optB86b-vdW predicts that a 4-layer MoS2 slab with the stacking sequence AbA BcB CbC BcB (stacking written from the bottom layer up, anion sites capitalized) (remark: not checked against measurements) has a change in average atomic-site electrostatic potential from layer 1 to layer 2 (numbered from the bottom up) of -50.1 mV, a change in average atomic-site electrostatic potential from layer 2 to layer 3 (numbered from the bottom up) of -1.5 mV and a change in average atomic-site electrostatic potential from layer 3 to layer 4 (numbered from the bottom up) of -7.7 mV.